Simulation summary

With r2SCAN+rVV10, we obtain for NbRb2Br5Cl (I4mm) a maximum sphere-projected spin moment of 0.61 Bohr magnetons.
Calculations on MoSiP3O11 (R-3c) with r2SCAN+U yield a maximum sphere-projected spin moment of 1.79 Bohr magnetons and an energy of the lowest competing magnetic order relative to the lowest altermagnetic order of -0.8 meV per magnetic atom.
With DFT-r2SCAN, we obtain for CuMgF5 (P21/c) a maximum sphere-projected spin moment of 1.21 Bohr magnetons and an energy of the lowest competing magnetic order relative to the lowest altermagnetic order of -4.2 meV per magnetic atom.
With r2SCAN+rVV10, we obtain for MnCs2S2 (Ibam) a maximum sphere-projected spin moment of 4.08 Bohr magnetons.